First-principles data

According to DFT-PBEsol, rock-salt titanium carbide (space group No. 225) has an electronic density of states near the Fermi level (within about 0.2 eV) of 0.153 states/eV per atom and an average vF of 5.610 10⁵ m/s.